r2SCAN ΔSCF on r2SCAN+rVV10 geometries gives a surface Al atom (bonded to 6 O; 0.7 Å below the adsorbate-free surface's top heavy atom) beside reacted SiCl4 (split into Cl3Si (on Al and O) and Cl (on Al)) on clean α-Al2O3(0001) (coverage 0.73 per nm²) (remark: its lab check passed, but had no case like this; other products may be lower) a core-level Al 2p3/2 binding-energy shift (relative to the substrate's own line) of 0.17 eV, an initial-state part of the Al 2p3/2 shift (relative to the substrate's own line) of 0.07 eV and a final-state (screening) part of the Al 2p3/2 shift (relative to the substrate's own line) of 0.10 eV.